Simulation summary

## clean (10-10)-oriented GaN surface, reaction Al(CH3)3(g) → Al(CH3)2* + CH3* (dissociative adsorption; Al(CH3)2 goes to the N atom and CH3 to the Ga atom) at two top atoms that surface each other across a trough (bare Ga and bare N), 1.32 nm² surface cell
r2SCAN+rVV10 results
Bader charge on the reacting Ga atom in the transition state: 1.59 e
Bader charge on the reacting N atom in the transition state: -1.80 e
Bader charge on the reacting Al atom in the transition state: 2.40 e
Bader charge on the reacting C atom in the transition state: -0.73 e